DFT results

Within SevenNet-l3i5 (machine-learned potential), ScInO₃ in R3c (remark: without LO-TO splitting) is found to have a highest zone-center phonon frequency of 595 cm⁻¹.
Within AM05, Ni_Co in Co₂Pd in Immm (25% Ni) is found to have a density of states within about 0.4 eV of the Fermi level of 1.071 states/eV per atom, a spin polarisation near the Fermi level of -67.08 %, a net spin moment of the cell of 6.664 μB and a largest spin moment on one atom of 1.835 μB.
Within PBEsol, K_Ba in Ba₂ZnTeO₆ in I4/mmm (1 in 6) (remark: doubtful) is found to have a net spin moment of the cell of 0.362 μB and a largest spin moment on one atom of 0.027 μB.
Within SevenNet-0 (machine-learned potential), Pt_Ag in chalcopyrite silver indium sulfide in I4̄2d (1 in 8) is found to have a substitution energy of 0.6 eV.